PBEsol run on β-Si3N4(0001) functionalized with NH2 at 6.0/nm² and NH at 6.0/nm², band of the Si-N stretch of NH2 bonded to Si (mixed with the motion of the slab's own bonds; rock of NH2 bonded to Si; 7 modes per cell) at the reacting site after the step N-MoF5* + NH3 → N-MoF4(NH2)* + HF (earlier: MoF6 binds at N-H and loses F as HF; one surface proton had also moved), lateral cell size 1.5 nm² (remark: the product may have lower forms) finished: mean bond length ⟨r⟩ of the stretching bonds = 1.717 Å
r2SCAN+rVV10 run on fully H-covered Ge(111) surface (one terminal H per first-layer Ge), band of the symmetric Si-C stretch of CH3 bonded to Si (one mode per cell) at the reacting site after the step Ge-H* + SiMe3(NMe2) → Ge-SiMe3* + HNMe2, lateral cell size 1.2 nm² (remark: the product may have lower forms) finished: mean bond length ⟨r⟩ of the stretching bonds = 1.869 Å, bond-parallel Cartesian force constant k∥ between the two bonded atoms = 14.4 eV/Å²
PBEsol run on hydroxylated α-cristobalite SiO2(101) (single silanols, 4.9 OH/nm²), band of the Hf-O stretch of OH bonded to Hf (one mode per cell) at the reacting site before the step O-HfCl2(OH)* + H2O → O-HfCl(OH)2* + HCl (earlier: HfCl4 binds at O-H and loses Cl as HCl, then H2O replaces the grafted group's Cl with OH, releasing HCl), lateral cell size 1.6 nm² finished: mean bond length ⟨r⟩ of the stretching bonds = 2.006 Å
PBEsol run on Ru(0001) (clean), band of the C-C stretch of CH bonded to two C and Ru (the highest in wavenumber of 5 such; 2 modes per cell) at the reacting site after the step RuCp2 → Ru(C5H5)* + C5H5*, lateral cell size 1.0 nm² (remark: the product may have lower forms) finished: mean bond length ⟨r⟩ of the stretching bonds = 1.429 Å
r2SCAN+rVV10 run on Si(110) with adsorbed H covering the rest of the surface, band of the Si-H stretch of SiH bonded to three Si (2 modes per cell) at the reacting site after the step PH3(g) → PH2* + H* (at two bonded surface atoms (bare Ge and bare Ge)), lateral cell size 1.3 nm² (remark: the product may have lower forms) finished: mean bond length ⟨r⟩ of the stretching bonds = 1.492 Å, bond-parallel Cartesian force constant k∥ between the two bonded atoms = 16.0 eV/Å²
r2SCAN+rVV10 run on amorphous InGaZnO4 with 6.9 OH per nm², band of the Zn-C stretch of CH2 bonded to C and Zn (mixed with the Ga-O stretch of O bonded to Ga, In and Zn; one mode per cell) at the reacting site after the step O-H* + ZnEt2 → O-ZnEt* + C2H6, 1.2 nm² cell (remark: one small patch, and a learned potential made the glass; the product may have lower forms) finished: mean bond length ⟨r⟩ of the stretching bonds = 1.928 Å
PBEsol run on m-HfO2(001), aminated, with bridging NH2 and bridging OH densities of 3.8 and 3.8 per nm² respectively, band of the symmetric N-H stretch of weakly hydrogen-bonded NH2 bonded to two Hf (2 modes per cell) at the reacting site after the step N-H* + HfCl4 → N-HfCl3* + HCl, lateral cell size 1.1 nm² (remark: the product may have lower forms) finished: mean bond length ⟨r⟩ of the stretching bonds = 1.028 Å
PBEsol run on AlN(10-10), with one OH on each top Al and one H on each top N, band of the O-H stretch of weakly hydrogen-bonded OH bonded to Al (one mode per cell) at the reacting site after the step O-H* + MoO2Cl2 → O-MoO2Cl* + HCl, 0.9 nm² cell (remark: the product may have lower forms) finished: mean bond length ⟨r⟩ of the stretching bonds = 0.975 Å
rev-vdW-DF2 run on Si0.5Ge0.5(100) with each dimer bearing OH at its Si end and H at its Ge end, on alternating sides from dimer to dimer along the row, band of the Ge-H stretch of GeH bonded to Ge and two Si (one mode per cell) at the reacting site after the step O-H* + MoO2Cl2 → O-MoO2Cl* + HCl, lateral cell size 1.2 nm² (remark: one random arrangement of the alloy; the product may have lower forms) finished: mean bond length ⟨r⟩ of the stretching bonds = 1.548 Å
PBEsol run on Rh(111) (clean), band of the symmetric Rh-O stretch of OH bonded to three Rh (one mode per cell) at the reacting site after the step H2O → OH* + H* (H2O dissociates at a bond to H), lateral cell size 1.0 nm² (remark: the product may have lower forms) finished: mean bond length ⟨r⟩ of the stretching bonds = 2.120 Å
PBEsol run on clean hexagonal La2O3(0001), band of the antisymmetric C-H stretch of CH3 bonded to Si (the higher in wavenumber of 2 such; one mode per cell) at the reacting site after the step SiMe3(NMe2) → SiMe3* + NMe2*, lateral cell size 1.2 nm² (remark: the product may have lower forms) finished: mean bond length ⟨r⟩ of the stretching bonds = 1.103 Å
r2SCAN+rVV10 run on Ir(111) (clean), band of the symmetric C-H stretch of CH3 bonded to C (the higher in wavenumber of 2 such; one mode per cell) at the reacting site before the step ZnEt* → Zn* + Et* (earlier: ZnEt2 dissociates at its bond to Et), lateral cell size 1.0 nm² finished: mean bond length ⟨r⟩ of the stretching bonds = 1.096 Å
r2SCAN+rVV10 run on bare W(110), band of the antisymmetric C-H stretch of CH2 bonded to C and Ru (2 modes per cell) at the reacting site after the step Ru(dmbd)(CO)3 → Ru(dmbd)(CO)2* + CO* (dmbd = 2,3-dimethylbutadiene), 1.1 nm² cell (remark: the product may have lower forms) finished: mean bond length ⟨r⟩ of the stretching bonds = 1.084 Å, bond-parallel Cartesian force constant k∥ between the two bonded atoms = 32.4 eV/Å²
PBEsol run on hydroxylated MgO(111), with 13.1 bridging OH per nm², band of the antisymmetric Mg-O stretch of O bonded to Hf and three Mg (one mode per cell) at the reacting site after the step O-H* + Hf(NMe2)4 → O-Hf(NMe2)3* + HNMe2, 0.9 nm² cell (remark: the product may have lower forms) finished: mean bond length ⟨r⟩ of the stretching bonds = 2.027 Å
rev-vdW-DF2 run on Mo(110) (clean), band of the C-H stretch of CH3 bonded to three Mo (one mode per cell) at the reacting site after the step GaMe3 → GaMe2* + Me*, lateral cell size 1.1 nm² (remark: the product may have lower forms) finished: mean bond length ⟨r⟩ of the stretching bonds = 1.117 Å
r2SCAN+rVV10 run on 4H-SiC(0001) surface with each topmost Si atom terminated by one OH group, band of the Si-O stretch of OH bonded to Si (mixed with the rock of CH3 bonded to Si; 2 modes per cell) at the reacting site after the step O-H* + SiMe3(NMe2) → O-SiMe3* + HNMe2, lateral cell size 1.0 nm² (remark: an idealized termination; the product may have lower forms) finished: mean bond length ⟨r⟩ of the stretching bonds = 1.650 Å, bond-parallel Cartesian force constant k∥ between the two bonded atoms = 24.0 eV/Å², assigned motion's contribution to the vibrational band = 55 %
r2SCAN+rVV10 run on GaAs(110) with OH and H coadsorbed one per site on all first-layer Ga and As atoms respectively, band of the Ga-O stretch of OH bonded to Ga (3 modes per cell) at the reacting site after the step O-H* + SiMe3(NMe2) → O-SiMe3* + HNMe2, lateral cell size 1.4 nm² (remark: the product may have lower forms) finished: mean bond length ⟨r⟩ of the stretching bonds = 1.824 Å, bond-parallel Cartesian force constant k∥ between the two bonded atoms = 16.9 eV/Å²
rev-vdW-DF2 run on hydroxylated α-Al2O3(0001), with 15.3 bridging OH per nm², band of the Al-O stretch of OH bonded to two Al (mixed with the bend of OH bonded to two Al; the lower in wavenumber of 2 such; one mode per cell) at the reacting site after the step O-H* + Hf(MeCp)2Me(OMe) → O-Hf(MeCp)2(OMe)* + CH4, 1.4 nm² cell (remark: the product may have lower forms) finished: mean bond length ⟨r⟩ of the stretching bonds = 1.837 Å